Calculated properties

| Crystal | Symmetry | Method | Result |
|---|---|---|---|
| Zr$_{4}$IrZn$_{3}$ | Pmmm, no. 47 | DFT (r2SCAN) | nearest neighbours (Zr–Ir) 2.82 Å; nearest neighbours (Zr–Zn) 2.83 Å |
| IrBrCl$_{6}$ | C2/c, no. 15 | r2SCAN+rVV10 | nearest neighbours (Ir–Cl) 2.28 Å; nearest neighbours (Br–Cl) 2.39 Å |
| CaBi | P4/mmm, no. 123 | r2SCAN+rVV10 | nearest neighbours (Ca–Bi) 3.41 Å |
| Ti$_{3}$Ir$_{3}$Al$_{2}$ | R3m, no. 160 | DFT (r2SCAN) | nearest neighbours (Ir–Al) 2.60 Å; nearest neighbours (Ti–Ir) 2.65 Å; nearest neighbours (Ti–Ti) 2.67 Å |
| Mg2ScHf3N6 | C2/m | DFT (r2SCAN) | nearest neighbours (Hf–N) 2.20 Å; nearest neighbours (Mg–N) 2.25 Å; nearest neighbours (Sc–N) 2.26 Å |
| Pd$_{4}$Cu$_{3}$Au$_{2}$ | C2/m, no. 12 | DFT (r2SCAN) | nearest neighbours (Cu–Cu) 2.57 Å; nearest neighbours (Pd–Cu) 2.64 Å; nearest neighbours (Cu–Au) 2.68 Å |
| SnP$_{15}$ | P$\bar{1}$, no. 2 | r2SCAN+rVV10 | nearest neighbours (P–P) 2.18 Å; nearest neighbours (Sn–P) 2.77 Å |
| GaTaSe$_{2}$ | P$\bar{6}$m2, no. 187 | DFT (r2SCAN) | nearest neighbours (Ta–Se) 2.58 Å; nearest neighbours (Ga–Se) 2.85 Å |